Calculated properties

When a Bi adatom on bare InP(110) is calculated with r2SCAN+rVV10 (remark: this method missed its lab check on barriers), the adatom migration barrier for hopping in the second most favorable direction is 1.074 eV.